TiPt2Zn2 (space group Cmmm) by r2SCAN meta-GGA => plasma frequency 5.31 eV, rms Fermi velocity 6.30 ×10⁵ m/s, resistivity times mean free path 11.6 ×10⁻¹⁶ Ω m², lowest plasma frequency 3.47 eV, highest plasma frequency 6.42 eV, resistivity times mean free path along best axis 8.88 ×10⁻¹⁶ Ω m²
SrMg3Pd (space group Pm-3m) by r2SCAN meta-GGA => plasma frequency 4.31 eV, rms Fermi velocity 5.55 ×10⁵ m/s, resistivity times mean free path 16.5 ×10⁻¹⁶ Ω m², spin polarisation of current 21 %
Sr2Pt4CuAl3 (space group P-4m2, #115) by r2SCAN meta-GGA => plasma frequency 4.59 eV, rms Fermi velocity 6.29 ×10⁵ m/s, resistivity times mean free path 15.1 ×10⁻¹⁶ Ω m², lowest plasma frequency 3.24 eV, highest plasma frequency 5.14 eV, resistivity times mean free path along best axis 12.1 ×10⁻¹⁶ Ω m²
ZrTi2Ni6 (space group P-1, #2) by r2SCAN meta-GGA => plasma frequency 3.77 eV, rms Fermi velocity 3.45 ×10⁵ m/s, resistivity times mean free path 13.1 ×10⁻¹⁶ Ω m², lowest plasma frequency 2.91 eV, highest plasma frequency 4.21 eV, resistivity times mean free path along best axis 10.4 ×10⁻¹⁶ Ω m²
Sr2AgPtO6 (space group P2_1/c, #14) by r2SCAN meta-GGA => plasma frequency 1.03 eV, rms Fermi velocity 1.09 ×10⁵ m/s, resistivity times mean free path 58.8 ×10⁻¹⁶ Ω m², lowest plasma frequency 0.90 eV, highest plasma frequency 1.15 eV, resistivity times mean free path along best axis 50.9 ×10⁻¹⁶ Ω m²
Sr6Pt2In (space group Immm, #71) by r2SCAN meta-GGA => plasma frequency 2.09 eV, rms Fermi velocity 3.10 ×10⁵ m/s, resistivity times mean free path 39.4 ×10⁻¹⁶ Ω m², lowest plasma frequency 1.50 eV, highest plasma frequency 2.60 eV, resistivity times mean free path along best axis 31.1 ×10⁻¹⁶ Ω m²
V6Mo5Rh (space group Immm) by r2SCAN meta-GGA => plasma frequency 5.34 eV, rms Fermi velocity 5.33 ×10⁵ m/s, resistivity times mean free path 9.78 ×10⁻¹⁶ Ω m², lowest plasma frequency 5.10 eV, highest plasma frequency 5.68 eV, resistivity times mean free path along best axis 8.96 ×10⁻¹⁶ Ω m²
Ru2Ir3 (space group C2/c, #15) by r2SCAN meta-GGA => plasma frequency 7.19 eV, rms Fermi velocity 5.37 ×10⁵ m/s, resistivity times mean free path 5.57 ×10⁻¹⁶ Ω m², lowest plasma frequency 7.02 eV, highest plasma frequency 7.42 eV, resistivity times mean free path along best axis 4.90 ×10⁻¹⁶ Ω m²
Pt12Si5 (space group I4/m, #87) by r2SCAN meta-GGA => plasma frequency 3.24 eV, rms Fermi velocity 4.00 ×10⁵ m/s, resistivity times mean free path 20.1 ×10⁻¹⁶ Ω m², lowest plasma frequency 2.96 eV, highest plasma frequency 3.38 eV, resistivity times mean free path along best axis 18.6 ×10⁻¹⁶ Ω m²
Rh2PdInB (space group P4/mmm, #123) by r2SCAN meta-GGA => plasma frequency 2.05 eV, rms Fermi velocity 4.89 ×10⁵ m/s, resistivity times mean free path 58.8 ×10⁻¹⁶ Ω m², lowest plasma frequency 2.01 eV, highest plasma frequency 2.06 eV, resistivity times mean free path along best axis 57.8 ×10⁻¹⁶ Ω m²
Sr2Rh4Sn3Bi (space group P-4m2, #115) by r2SCAN meta-GGA => plasma frequency 3.37 eV, rms Fermi velocity 4.21 ×10⁵ m/s, resistivity times mean free path 19.6 ×10⁻¹⁶ Ω m², lowest plasma frequency 2.05 eV, highest plasma frequency 3.87 eV, resistivity times mean free path along best axis 14.8 ×10⁻¹⁶ Ω m²
Mg6PtCu2 (space group Immm) by r2SCAN meta-GGA => plasma frequency 4.80 eV, rms Fermi velocity 6.45 ×10⁵ m/s, resistivity times mean free path 15.0 ×10⁻¹⁶ Ω m², lowest plasma frequency 4.47 eV, highest plasma frequency 5.06 eV, resistivity times mean free path along best axis 14.2 ×10⁻¹⁶ Ω m²
Sc12Cr5C15 (space group P-62m, #189) by r2SCAN meta-GGA => plasma frequency 1.65 eV, rms Fermi velocity 2.35 ×10⁵ m/s, resistivity times mean free path 44.3 ×10⁻¹⁶ Ω m², lowest plasma frequency 1.23 eV, highest plasma frequency 2.28 eV, resistivity times mean free path along best axis 22.9 ×10⁻¹⁶ Ω m²
SrCaLa2Ni (space group P4/mmm, #123) by r2SCAN meta-GGA => plasma frequency 2.82 eV, rms Fermi velocity 3.40 ×10⁵ m/s, resistivity times mean free path 22.4 ×10⁻¹⁶ Ω m², lowest plasma frequency 2.74 eV, highest plasma frequency 2.86 eV, resistivity times mean free path along best axis 21.4 ×10⁻¹⁶ Ω m²
Y3FeC4 (space group Immm, #71) by r2SCAN meta-GGA => plasma frequency 1.95 eV, rms Fermi velocity 2.64 ×10⁵ m/s, resistivity times mean free path 40.0 ×10⁻¹⁶ Ω m², lowest plasma frequency 1.61 eV, highest plasma frequency 2.45 eV, resistivity times mean free path along best axis 26.3 ×10⁻¹⁶ Ω m²
RhPt (space group R-3m) by r2SCAN meta-GGA => plasma frequency 7.85 eV, rms Fermi velocity 4.73 ×10⁵ m/s, resistivity times mean free path 4.15 ×10⁻¹⁶ Ω m², lowest plasma frequency 6.87 eV, highest plasma frequency 8.30 eV, resistivity times mean free path along best axis 3.73 ×10⁻¹⁶ Ω m²